First-principles data

With r²SCAN, we obtain for Hf2Mn3Fe in R-3m (uniaxial strain ε = -1% along [0001]) a calculated Eg of 0.00 eV.
With HSE06, we obtain for B3P2Sb in Imm2 (external pressure of 6 GPa) a calculated Eg of 1.15 eV.
Calculations on K2AgPO4 in I-42m with LDA yield a calculated Eg of 1.48 eV.
With HSE12s, we obtain for Mn2CoZn in P4mm (external pressure of 10 GPa) a calculated Eg of 0.00 eV.